DFT results

* low-density a-InGaZnO4 model with ρ = 5.53 g·cm⁻³, Ga atom (neighbours O at 1.84, 1.84, 1.89, 1.98 and 2.15 Å; nearest metal Zn at 3.03 Å; 2.56 Å from the defect) at interstitial H (charge +1; as a hydroxyl; nearest metals Zn at 2.4 Å, Ga at 2.6 Å, Ga at 2.6 Å, In at 3.1 Å and Zn at 3.2 Å): DFT (r2SCAN) (remark: not checked against measurements; a learned potential made the glass; without the cell's charged background, about 0.2 eV higher per unit of positive charge; with the core hole its sign may differ) initial-state chemical shift of the Ga 1s binding energy from its mean in the defect-free film -0.16 eV, change in the atom's initial-state Ga 1s binding energy on introducing the defect 0.48 eV